Simulation summary

PBEsol ΔSCF on r2SCAN+rVV10 geometries run on fluorinated monoclinic HfO2(-111) surface (18.3 F/nm²), F atom (bonded to B, and to Hf of the surface) of intact adsorbed BF3, coverage 0.76 per nm² (remark: its lab check passed, but had no case like this; the surface is metastable, as it has a lower form; a bond of the surface opens) finished: core-level F 1s binding energy (from the vacuum level of the adsorbate-free surface, calibrated to one measured line) = 693.23 eV
r2SCAN ΔSCF on r2SCAN+rVV10 geometries run on fluorinated wurtzite ZnO(10-10), with 11.9 F per nm², F atom (bonded to Mo, and to Zn of the surface; one of 2 alike) of intact adsorbed MoF6, coverage 0.75 per nm² (remark: its lab check passed, but had no case like this; the surface is metastable, as it has a lower form; partly dissociated, with a bond stretched by over 18%; at best metastable, as a reacted form is lower; a bond of the surface opens) finished: core-level F 1s binding energy (from the vacuum level of the adsorbate-free surface, calibrated to one measured line) = 691.67 eV